Calculated properties

| Formula | Space group | Theory | Remark | Formation energy per atom [eV atom⁻¹] |
|---|---|---|---|---|
| Ca3Sr7 | #12 | HSE | - | 0.01 |
| TiNiAl3 | Cmcm | AM05 | doubtful: it includes the strain energy of another functional's geometry | -0.29 |